First-principles data

1. In2AsP (#115): DFT-PBE density 4.973 g/cm³, mean distance to the nearest neighbour 2.615 Å, lattice constant a 4.294 Å, lattice constant c 6.076 Å, mean distance from In to its 4 nearest neighbours 2.630 Å
2. NbW2CrAsP (#6), SL with (m, n) = (2, 2): PET-OMat-S (machine-learned potential) volume 15 Å³/atom